First-principles data

DFT-PBEsol run on NbRu2Al (space group Fm-3m), neutral Ru-on-Al antisite, 32-atom cell finished: electronic density of states near the Fermi level (within about 0.4 eV) = 0.351 states/eV per atom